## LiInSe2 (space group Pna21)
r2SCAN+rVV10 results
bulk modulus: 35 GPa

## Mg6Bi3As (space group Ia-3)
r2SCAN meta-GGA results
computed band gap: 0.99 eV

## CdI2O (space group I4/mmm)
r2SCAN+rVV10 results
formation energy: -0.43 eV/atom

## Br2CdCl3 (space group P-1), (001) surface plane
r2SCAN+rVV10 results
remark: perhaps lowered by a distortion
surface energy: 0.19 J/m2

## Ga2HgS2 (space group R-3m)
r2SCAN+rVV10 results
volume: 22.9 Å³/atom

## NbSnTi2 (space group P4_2/mmc), (110) surface plane
r2SCAN meta-GGA results
surface energy: 1.88 J/m2

## HfSn3Ta2 (space group Cmmm)
r2SCAN meta-GGA results
density: 11.11 g/cm³
energy above competing phases: 43 meV/atom
cohesive energy: 5.47 eV/atom
states at Fermi level: 0.29 per eV per atom

## CoCu3PdZn3 (space group R3m)
r2SCAN meta-GGA results
largest atomic moment: 1.70 μB
magnetisation: 0.00 T
size of the spin polarisation at Fermi level: 0.00 %
lead of parallel spins over the best other order: -21 meV per magnetic atom

## FeMnO6Y2 (space group P2_1/c)
r2SCAN meta-GGA results
magnetic moment: 0.40 μB/atom

## CoN5Ti2Y2 (space group Immm)
r2SCAN meta-GGA results
volume: 11.9 Å³/atom

## AgCaTe2 (space group P1)
r2SCAN meta-GGA results
density: 5.66 g/cm³
energy above competing phases: 16 meV/atom
cohesive energy: 3.36 eV/atom

## TcCCl7 (space group Amm2)
r2SCAN+rVV10 results
largest atomic moment: 2.07 μB
magnetisation: 0.00 T
size of the spin polarisation at Fermi level: 0.00 %
lead of parallel spins over the best other order: -15 meV per magnetic atom